Computed values

| Crystal | System | Functional | Remark | Xe 3d5/2 BE shift, initial-state part (reference: Xe bonded to 2 F in gas-phase XeF<sub>2</sub>) [eV] |
|---|---|---|---|---|
| pristine GaN (10-10) facet | Xe atom (bonded to 2 F) of intact adsorbed XeF2, θ = 1.01 nm⁻² | r2SCAN ΔSCF on r2SCAN+rVV10 geometries | not checked against measurements; at best metastable, as a reacted form is lower | 0.11 |